DFT results

When the complex formed by a H interstitial and an In vacancy (H(i)–V(In)) in IGZO in P2/m (Ga and Zn ordered in rows, charge -1, spin 1/2, on the In site with 6 O at a mean 2.19 Å, about Cs symmetry, nucleus: In with 6 O at 2.10 to 2.27 Å, 2.23 Å from the atom with the most spin, mean of 2 alike) is calculated with r²SCAN on HSE06 geometries, the quadrupole coupling eQVzz/h of ¹¹⁵In is 143 MHz and the net spin on the atom (in its Voronoi cell) is -0.006 electrons.

When substitutional Fe on the In site (FeIn) in bixbyite indium oxide (charge +2, spin 3/2, on the In site with 6 O at a mean 2.18 Å, about S6 symmetry, nucleus: In with 6 O at 2.13 to 2.23 Å, 6.35 Å from the atom with the most spin, mean of 6 alike) is calculated with r²SCAN on HSE06 geometries, the quadrupole coupling eQVzz/h of ¹¹⁵In is -100 MHz and the net spin on the atom (in its Voronoi cell) is 0.000 electrons.